When MoOF4 adsorbed on amorphous SiO2 with 4.1 OH/nm² (1.45 nm² supercell) is calculated with transition-state theory on ωB97M-V//r2SCAN+rVV10 (remark: not checked against measurements; one patch of a glass that a learned potential made; the slab has a lower form), the Arrhenius activation energy Ea,des for desorption of the intact molecule, T = 250 °C is 0.93 eV, the log10 of the molecular desorption rate constant in s⁻¹ at 150 °C is 6.3, the log10 of the molecular desorption rate constant in s⁻¹ at 250 °C is 8.5, the log10 of the molecular desorption rate constant in s⁻¹ at 350 °C is 9.9 and the log10 of the molecular desorption rate constant in s⁻¹ at 450 °C is 10.9. We ran transition-state theory on rev-vdW-DF2//r2SCAN+rVV10 on tetrakis(tert-butoxo)hafnium adsorbed on a full inhibitor layer of acetylacetone (enol) (bound by Hacac + NH2* → C5H7O2* + NH3; 3.4 per nm²), less one molecule per cell, on a-Si3N4 slab terminated by NH2 (4.3 nm⁻²) and NH (4.3 nm⁻²) (1.16 nm² supercell) (remark: not checked against measurements; crowded by its periodic images; one patch of a glass that a learned potential made; the slab has a lower form; with estimated vibrations) and found that its Arrhenius activation energy Ea,des for desorption of the intact molecule, T = 250 °C is 1.20 eV, its log10 of the molecular desorption rate constant in s⁻¹ at 150 °C is 9.7 and its log10 of the molecular desorption rate constant in s⁻¹ at 250 °C is 12.4. When MoCl5 adsorbed on H-covered Ru(0001) (1 ML, fcc sites) (1.01 nm² supercell) is calculated with transition-state theory on r2SCAN+rVV10 (remark: not checked against measurements; another reaction may be faster; crowded by its periodic images; the adsorbed molecule is an ion), the Arrhenius activation energy Ea,des for desorption of the intact molecule, T = 250 °C is 0.72 eV, the log10 of the attempt frequency for molecular desorption in s⁻¹ at 250 °C is 16.7, the log10 of the molecular desorption rate constant in s⁻¹ at 150 °C is 8.1, the log10 of the molecular desorption rate constant in s⁻¹ at 250 °C is 9.8, the log10 of the molecular desorption rate constant in s⁻¹ at 350 °C is 10.9 and the log10 of the molecular desorption rate constant in s⁻¹ at 450 °C is 11.7. We ran transition-state theory on optB88-vdW//r2SCAN+rVV10 on HfCl4 adsorbed on a full inhibitor layer of 1,2-ethanedithiol (bound by ethanedithiol → C2H4* + 2 S* + H2; 2.0 per nm²), less one molecule per cell, on clean W(110) surface (1.48 nm² supercell) (remark: not checked against measurements; with estimated vibrations) and found that its Arrhenius activation energy Ea,des for desorption of the intact molecule, T = 250 °C is 1.88 eV, its log10 of the molecular desorption rate constant in s⁻¹ at 150 °C is -4.1, its log10 of the molecular desorption rate constant in s⁻¹ at 250 °C is 0.2 and its log10 of the molecular desorption rate constant in s⁻¹ at 350 °C is 3.1. We ran transition-state theory on HSE06-D3(BJ)//r2SCAN+rVV10 on HfI4 adsorbed on a full inhibitor layer of butylphosphonic acid (bound by BuPO3H2 + OH* → PC4H10O3* + H2O; 3.3 per nm²), less one molecule per cell, on amorphous HfO2 with 6.7 OH/nm² (1.19 nm² supercell) (remark: not checked against measurements; one patch of a glass that a learned potential made; with estimated vibrations) and found that its Arrhenius activation energy Ea,des for desorption of the intact molecule, T = 250 °C is 2.01 eV, its log10 of the molecular desorption rate constant in s⁻¹ at 150 °C is -5.9, its log10 of the molecular desorption rate constant in s⁻¹ at 250 °C is -1.3 and its log10 of the molecular desorption rate constant in s⁻¹ at 350 °C is 1.8. When Mo(CO)6 adsorbed on a full inhibitor layer of benzotriazole (bound by benzotriazole + OH* → C6H4N3* + H2O; 3.6 per nm²) on amorphous Al2O3 with 7.2 OH per nm² (1.11 nm² cell) is calculated with transition-state theory on HSE06-D3(BJ)//r2SCAN+rVV10 (remark: not checked against measurements; one patch of a glass that a learned potential made; the slab has a lower form; with estimated vibrations), the Arrhenius activation energy Ea,des for desorption of the intact molecule, T = 250 °C is 0.53 eV, the log10 of the molecular desorption rate constant in s⁻¹ at 150 °C is 10.1, the log10 of the molecular desorption rate constant in s⁻¹ at 250 °C is 11.3 and the log10 of the molecular desorption rate constant in s⁻¹ at 350 °C is 12.1.